DFT results

DFT-r2SCAN gives AgIn2La (R3m) a ρ of 7.868 g/cm³, a mean nearest-neighbor separation of 3.196 Å, a lattice constant a of 5.219 Å, a c lattice constant of 12.79 Å and an average distance from the La site to its 11 nearest neighbors of 3.331 Å. DFT-PBEsol gives wurtz-stannite Cu2MgSe4Si (+2.4% uniaxial strain along [010], other dimensions held) (remark: without LO-TO splitting) a maximum zone-center phonon frequency (no LO-TO splitting) of 397 cm⁻¹. BLYP gives Al7As4Sb3 (R3m) a computed lowest direct band-gap energy E_dir of 0.565 eV. DFT-PBEsol gives Al4CuSi (R-3m) an E_f of -0.05 eV per atom.